## 3R-MoS₂ (R3m, rhombohedral), O interstitial
HSE06 results
distance between O and its nearest neighbor S in the 0 charge state: 1.45 angstrom